We ran r2SCAN-D4/SMD//B3LYP-D4 with 12 explicit outer waters on the aqueous speciation reaction [WO2F(OH)(H2O)2] + HF = [WO2F2(H2O)2] + H2O (remark: not checked against measurements, and ωB97M-V/SMD's mean absolute error on binding constants is 1.8 log units) and found that its common logarithm of the reaction equilibrium constant at 25 °C is 3.3.
When the aqueous speciation reaction [HfF2(OH)2(H2O)2] + HF = [HfF3(OH)(H2O)2] + H2O is calculated with DLPNO-CCSD(T)/CBS//B3LYP-D4 plus ωB97M-V/SMD solvation with no outer waters (remark: not checked against measurements, and ωB97M-V/SMD's mean absolute error on binding constants is 8.1 log units), the common logarithm of the reaction equilibrium constant at 25 °C is 10.2.